DFT results

[r2SCAN] TlHg₃Hf₄N₂ (P3̄m1, no. 164), (0001) facet: γ_surf = 0.8 J/m²
[HSE06] LaRbSe₂ (R3̄m, no. 166): calculated bandgap = 3.0 eV